First-principles data

The reaction O-H* + Ru(chd)(CO)3 → O-Ru(CO)3(chd·H)* (Ru(chd)(CO)3 = tricarbonyl(1,3-cyclohexadiene)ruthenium) at a full inhibitor layer of (dimethylamino)trimethylsilane (bound by SiMe3(NMe2) + H* → SiC3H9* + C2H7N; 0.7 per nm²) on methylated a-SiO2 slab modeling SiOCH, bearing 2.8 Si-CH3 groups and 1.4 OH groups per nm² (1.45 nm² slab cell, gas phase at 10 Pa) was studied in transition-state theory on optB88-vdW//r2SCAN+rVV10 (remark: not checked against measurements; from a constrained structure, not a true saddle; one patch of a glass that a learned potential made; the slab may have a lower form; with estimated vibrations), where its lg(k/s⁻¹) for the reaction starting from the adsorbed state, 250 °C equals -26.2.